{"compound": "Sr2CdIrO6", "space_group": "P21/c", "method": "r2SCAN, by a search for non-collinear orders", "total magnetic moment allowing for noncollinear order [μB per formula unit]": 0.00}
{"compound": "Nb2YO5N", "space_group": "No. 62", "method": "HSE", "ΔHf [eV/atom]": -2.73}
{"compound": "YSc3O6", "space_group": "Ia-3", "method": "GGA-PBEsol", "bulk modulus K [GPa]": 173}
{"compound": "BaZnSe2O6", "space_group": "No. 14", "method": "r²SCAN", "shear modulus [GPa]": 18, "elastic modulus [GPa]": 45}
{"compound": "BiPdBa", "space_group": "No. 62", "method": "r²SCAN", "magnetization M [μ_B/atom]": 0.00}
{"compound": "Hg2CdSe2S", "space_group": "P3m1", "method": "r2SCAN+rVV10", "V/N [A^3/atom]": 27.6}
{"compound": "AlMg2CuSe4", "space_group": "No. 121", "system": "(101) face", "method": "r2SCAN+rVV10", "E_surf [J m-2]": 0.66}
{"compound": "Pt5Rh4", "space_group": "No. 139", "system": "(110) face", "method": "r²SCAN", "E_surf [J m-2]": 2.19}
{"compound": "Al2Si2O7", "space_group": "No. 15", "method": "r2SCAN+rVV10", "average electron effective mass [m_0]": 0.44}
{"compound": "Ba2YB2O6Cl", "space_group": "No. 11", "system": "(001) face", "method": "r²SCAN", "ionisation energy [eV]": 4.88}
{"compound": "Ca3Si2O7 (tricalcium disilicate)", "space_group": "No. 14", "system": "N interstitial defect (N_i)", "method": "r2SCAN, against HSE06's band edges", "donor ionization energy [eV]": 4.61, "depth of the defect's deepest level from the nearer band edge [eV]": 2.75}
{"compound": "Sr5B4TeO14", "space_group": "No. 128", "method": "HSE", "calculated minimum direct energy gap [eV]": 4.99, "calculated band-gap energy (incl. SOC) [eV]": 4.83, "ρ [g/cm^3]": 4.54, "decomposition energy (negative if stable) [meV per atom]": 5}